Computed values

Q: What does r2SCAN+U give for Ti8O15 (P-1)?
A: The shear modulus is 96 GPa and the Young's modulus is 248 GPa.

Task: estimate the r²SCAN result for an Al₆Fe₅(001) slab (I4/mmm).
Answer: work function 3.45 eV

Q: What does r²SCAN give for a Pb₃TlY₂(111) slab (Cmmm)?
A: The surface energy per unit area is 0.67 J m⁻².

Q: What does r2SCANh give for Sn₄GaCd₈VGe₂P₁₆ (I4̄) (no spin)?
A: The theoretical Eg is 1.15 eV.